DFT results

1. Ga₂AlBP₄ (#111): LDA calculated band-gap energy 1.1 eV
2. dipotassium ditelluride (KTe) (#55): PBEsol calculated minimum direct band gap 0.850 eV
3. ordered Mg₀.₂Zn₀.₈Se₀.₂S₀.₄Te₀.₄ (#8): PBEsol highest zone-center phonon frequency of the computed cell 336.5 cm-1, MgZn₄Se₃Te₂–MgZn₄S₃Te₂ mixing energy (Cm endmembers as reference) -5.949 meV atom⁻¹
4. NaAgCdSiS2Se2 (P1): r2SCAN+D3(BJ) calculated band-gap energy 1.7 eV
5. MgCd3S3Te (Pmn21): HSE06 calculated density 4.500 g/cm³, average nearest-neighbor distance 2.536 angstrom, lattice parameter a 8.478 angstrom, cell length b 7.378 angstrom, c 6.905 angstrom, mean distance d_avg of the 4 nearest atoms from the Cd site 2.624 angstrom
6. Rb₂ZrBr₅I (#107): PBEsol CBM effective mass 1.27 m_e
7. InO (I4/mmm), -1% biaxial strain in the (001) plane: HSE06 calculated minimum direct band gap 1.791 eV
8. SrRhO6I (P312): PBEsol E_f -1.3 eV atom⁻¹
9. VB₃ (#166): rSCAN volume per atom 8 Å³/atom
10. InSbO₃ (#160), at 4.5 GPa: MS-B86bl volume per atom 16 Å³/atom
11. Li₄CuNF₂ (#71): r²SCAN hole conductivity effective mass (directional harmonic mean) 0.953 m_e
12. In₂Si₂S₃O₃ (#1): HSE06 calculated band-gap energy 2.7 eV
13. Ag2AcScSe4 (P2/m): EV93 calculated band-gap energy 1.3 eV
14. ordered Ga₀.₂Al₀.₈P (#160): r²SCAN CBM effective mass 0.33 m_e
15. ZrRuRhGa (#216): PBEsol (remark: without LO-TO splitting) highest-frequency Γ mode without LO–TO splitting 216 cm-1
16. BTeF (Amm2): r2SCAN+D3(BJ) lowest q = 0 optical phonon frequency ν_opt (minus sign if imaginary) 58.41 cm-1
17. Mn₃Ni (#221): PBEsol (remark: doubtful) c44 221.2 GPa, ν_VRH 0.271, isotropic aggregate VP 7.536 km/s, polycrystalline transverse sound velocity 4.227 km/s, Debye temperature ΘD from the average sound velocity 644.4 K
18. CN (#58): EV93 calculated band-gap energy 3.8 eV
19. HfSeTe (#156), at 4.5 GPa: HSE06 calculated band-gap energy 0.0 eV
20. Y3InN (Pm-3m): HSE06 E_f -1.1 eV atom⁻¹
21. Ba₂TiSnO₆ (#225), at 3 GPa: PBEsol calculated minimum direct band gap 3.196 eV
22. InGa₂B₂As₅ (#160), at 1.5 GPa: PET-OMat-S (machine-learned potential) lowest q = 0 optical phonon frequency ν_opt (minus sign if imaginary) 35.28 cm-1
23. WZrS₂Se₂ (#156), (0001) plane strained biaxially by +1.6%: GFN1-xTB (tight binding) (remark: doubtful: it relaxed to a cell whose proportions differ from the given one's by over 8%) lowest q = 0 optical phonon frequency ν_opt (minus sign if imaginary) 19.37 cm-1
24. Zr3S3SeTe2 (Cm), -1.5% biaxial strain in the (001) plane: HSE06+D3(BJ) calculated band-gap energy 0.8 eV